Crystal  Symmetry  System  Method  Result  experiment
PdPtNi2O4  C2/m  -2.4% biaxial strain in the (100) plane  GGA-PBE  density of states N(E) averaged over approximately EF ± 0.2 eV 0.651 states/eV per atom  -
wurtzite SiC  -  initially wurtzite  GGA-PBEsol  formation energy -0.3 eV atom⁻¹  SiC (phase not stated): formation enthalpy -66.98 kJ/mol (298 K)
Mg3ZnO4  Imma  -  GGA-PBE  ρ 4.310 g/cm³; average nearest-neighbor distance 2.121 angstrom; a 4.269 angstrom; b 4.270 angstrom; lattice parameter c 17.10 angstrom  -
ZrPdSn  F4̄3m  under biaxial strain of +0.75% in the (111) plane  HSE  theoretical Eg^dir 1.376 eV  -